Calculations on a neutral Sn-on-Mg antisite in a sheet of Mg2SnBr6 (27-atom cell) with GGA-PBE yield a thickness between the outermost atoms of 3.565 Å, an average outward relaxation of the first-neighbor shell around the defect of 0.268 Å and a largest displacement of a host atom of 0.553 Å.

With GGA-PBEsol, we obtain for a neutral missing Sb atom (V_{Sb}) (site 3 of 3) in a sheet of BiSb₃Te₆ (20-site supercell) a thickness between the outermost atoms of 7.693 Å, an average outward relaxation of the first-neighbor shell around the defect of 0.080 Å and a largest displacement of a host atom of 1.907 Å.

Calculations on Nb at the Ta position (Nb_{Ta}) in a sheet of tantalum(IV) sulfide (Nb doping level: 25%) with GGA-PBEsol yield a thickness between the outermost atoms of 3.075 Å, a mean distance between the dopant and its 6 nearest neighbours of 2.467 Å and an areal strain based on area per atom of -0.082 %.

With GGA-PBEsol, we obtain for Br substituting for Te (site 1 of 2) in a sheet of WTe2 (6.25% Br) a thickness between the outermost atoms of 4.192 Å, a mean distance between the dopant and its 3 nearest neighbours of 2.735 Å and an areal strain based on area per atom of -0.299 %.